Calculated properties

Crystal  Symmetry  Case  Functional  Result
trigonal LaZrSbO6(11-20) surface  P312  5.4 Å thin film  HSE12s  calculated bandgap 4.60 eV
trigonal barium hafnium titanium oxide (Ba3HfTi2O9)  P-3m1  -  r2SCAN+rVV10  calculated largest eigenvalue gap in the neighborhood of the Fermi level 2.610 eV; calculated HOMO-LUMO gap 2.610 eV
Nb5Cr4Al  P4/mmm  (101) surface, 12.2 Å film  GGA-PBEsol  near-Fermi-level density of states (DOS, window half-width ≈ 0.2 eV) 0.960 states/eV per atom; spin polarization near EF -1.07 %; largest atomic spin magnetic moment 2.660 Bohr magnetons
monoclinic PtSSe  Pm  nanosheet, number of layers: 2  HSE06+D3  ionization potential (IP) 5.81 eV